The (101) surface of Ti4RhPd [P4/mmm] (11.6 Å film) was studied in BEEF-vdW, where its electron work function equals 3.4 eV.